Calculated properties

Formula	Case	Theory	Remark	Result
α-cristobalite SiO2(101) slab with 4.9 single Si–OH groups per square nanometer of surface	reaction O-H* + Si(OMe)4 + MeNH2 → O-Si(OMe)3* + MeOH + MeNH2 (first ligand exchange), simulation cell of area 1.63 nm²	RPBE//r2SCAN+rVV10	not checked against measurements	co-adsorption energy of both molecules before reaction (negative if bound) -0.13 eV; reaction energy (from the separated reactants to the separated products) -0.08 eV; reaction energy (from the separated reactants to the separated products, at the best site found) -0.21 eV; reaction energy (from the separated reactants to the adsorbed products, before desorption) -0.69 eV; desorption energy of both gaseous products 0.61 eV
β-Si3N4(0001) surface with 6.0 NH2 groups and 6.0 NH groups per nm²	etch step (*N)2(*NH)Zr(NH2) + HF(g) + H2O(g) → (*N)2(*NH)ZrF + H2O(g) + NH3(g) (HF replacing NH2, with H2O as the proton's relay; Zr in place of the reacting Si atom; the site also has a dative bond to *NH), in-plane cell area of 1.50 nm²	RPBE//r2SCAN+rVV10	not checked against measurements; a proton is already shared or passed in the adsorbed state	co-adsorption energy of both molecules before reaction (negative if bound) -0.78 eV